Computed values

BeCuGaSe3 [P1], Cm order with 71% unlike pairs; PET-OMat-S+D3(BJ) (machine-learned potential); atomic volume 20 Å³ per atom
Fe4Co3 [I4/mmm], at 12 GPa; SevenNet-0 (machine-learned potential); atomic volume 10 Å³ per atom
Sn3FeNi12 [P4/mmm]; DFT-PBEsol; theoretical density 9.667 g/cm³; mean nearest-neighbour (NN) spacing 2.527 angstrom; unit-cell edge length a 3.646 angstrom; cell parameter along the c axis 14.43 angstrom; average Fe-site bond length (12 nearest neighbors) 2.487 angstrom
LaMgGa [P63/mmc]; DFT-HSE06; formation energy per atom -0.5 eV/atom